Computed values

## Bi5SbS9, ultrathin sheet, +3% in-plane biaxial strain
PET-OMAD-S (machine-learned potential) results
energy difference ΔE with respect to the unstrained lattice: 11.31 meV/atom
mean in-plane 2D stress (positive = tensile): 2.106 N/m

## W3MoSe6Te2 (Pm), -1.6% biaxial strain in the (001) plane
SevenNet-l3i5+D3(BJ) (machine-learned potential) results
atomic volume: 20.8 Å³/atom

## CdFeTe2 (P-4m2), +2% biaxial strain in the (001) plane
DFT-PBE results
largest local spin magnetic moment μ_spin: 3.040 Bohr magnetons
energy difference ΔE with respect to the unstrained lattice: 2.861 meV/atom
mean biaxial stress (tension positive): 0.789 GPa

## K3AgCr2O8 (P-3m1, trigonal)
DFT-r2SCAN results
remark: doubtful: it includes the strain energy of another functional's geometry
heat of formation: -1.86 eV per atom

## Ge5Si3 (P3m1, trigonal)
GW (G₀W₀@PBEsol) results
computed band-gap energy: 0.85 eV

## Ag5CuSn2 (Pm)
DFT-PBEsol results
a: 5.046 angstrom
lattice parameter b: 4.704 angstrom
lattice parameter c: 5.895 angstrom
mass density: 9.971 g/cm3
mean distance to the closest neighbouring atom: 2.850 angstrom
conventional-cell β: 90.33 °

## MgCd3Zn3O7 (Cm)
PBE0@PBE results
computed band-gap energy: 2.43 eV

## LaYCo4Au4As4 (Pm)
DFT-PBEsol results
density of electronic states g(E) within roughly 0.4 eV on either side of the Fermi level: 0.764 states/eV per atom
degree of spin polarisation around EF: -15.52 %
largest local spin magnetic moment μ_spin: 0.500 Bohr magnetons